Computed values

* CHCHCHCHC* → CHCHC* + C2H2* on Mo(321): r2SCAN+rVV10//rev-vdW-DF2 (remark: the same calculation in rev-vdW-DF2 missed its lab check) activation barrier relative to the adsorbed reactant 0.81 eV